First-principles data

With PBEsol, we obtain for La2Zn2AsSbO2 (P4mm, tetragonal) a lowest q = 0 optical phonon frequency ν_opt (minus sign if imaginary) of 62.31 1/cm. With SevenNet-l3i5 (machine-learned potential), we obtain for AlB2P2Sb (P3m1, trigonal) a lowest q = 0 optical phonon frequency ν_opt (minus sign if imaginary) of 105.6 1/cm.